Compound & Space group & System & Functional & Median heat-carrier MFP [nm] & Median velocity of the phonons responsible for heat conduction [km s⁻¹] & Median phonon lifetime (heat-carrying modes) [ps] \\
\hline
In₄S₃ & Pnnm, #58 & absolute temperature 300 K & r²SCAN+rVV10 & 19 & 1.5 & 13 \\
CsZnBP₂O₈ & P1̄, #2 & absolute temperature 300 K & r2SCAN & 5.5 & 2.0 & 3.9 \\
IrP₃O₉ & P1̄, #2 & absolute temperature 300 K & r2SCAN & 51 & 2.7 & 16 \\
InGaS₃ & P6₁, #169 & absolute temperature 600 K & r2SCAN & 57 & 2.0 & 25 \\
NiSnO₃ & R3c, #161 & absolute temperature 600 K & r²SCAN+U & 49 & 3.4 & 11 \\
Er2Si2O7 & P21/c & at 600 K & r2SCAN & 25 & 2.9 & 7.2 \\
Ca2BiScO6 & P21/c & at 600 K & r2SCAN & 18 & 3.3 & 3.9 \\
Cd₂GeAs₄ & Pnma, #62 & absolute temperature 300 K & r2SCAN & 120 & 1.7 & 58 \\